Computed values

1. MgIr8 (No. 139): GFN1-xTB (tight binding) (remark: without LO-TO splitting) highest optical phonon frequency at Γ 187 1/cm
2. LaFe2C2 (I4/mmm): r2SCAN meta-GGA lowest optical-branch frequency at the BZ center (negative for an imaginary mode) 96.99 1/cm
3. Au4Ni (No. 139): DFT-LDA volume 15.2 Å³/atom
4. In2Te3 (No. 43): DFT (PBEsol) near-Fermi-level density of states (DOS, window half-width ≈ 0.2 eV) 0.225 states/eV per atom
5. SnMg2F6 (No. 189), -1% uniaxial strain along [0001]: DFT (PBEsol) theoretical minimum direct energy gap 4.019 eV
6. Sc2CF2 (No. 166), +0.75% shear strain between [11-20] and [0001]: GLLB-SC theoretical minimum direct energy gap 2.580 eV
7. Y2SiMoO8 (No. 82): MGGAC (remark: doubtful) harmonic mean of the directional hole effective masses 4.202 mₑ
8. CH5NSe2 (Pc), at 4 GPa: HSE06+D3 theoretical density 2.933 g/cm³, ⟨dNN⟩ 1.216 Å, mean distance between the Se site and its first-shell neighbors 1.804 Å
9. CsGaCdCl6 (P312): DFT-LDA bulk modulus B0 29 GPa
10. NbTi2Si3C6 (P3m1): r2SCAN meta-GGA volume 11.9 Å³/atom
11. C6H14N8NiO2 (No. 14), at 8 GPa: r2SCAN+rVV10 average electron effective mass 3.58 mₑ
12. Zn4InPbSi2As8 (Amm2): DFT-LDA theoretical band gap 0.00 eV
13. C20H19NO4 (No. 2): rVV10 theoretical band gap 1.89 eV
14. C11H20N2O3 (P1), at 4 GPa: r2SCAN+D3(BJ) theoretical band gap 5.20 eV
15. Ca2MoO4 (Cmce), at 8 GPa: r2SCAN meta-GGA near-Fermi-level density of states (DOS, window half-width ≈ 0.4 eV) 0.295 states/eV per atom
16. V4N3 (No. 139): DFT (PBEsol) ΔEf -1.19 eV/atom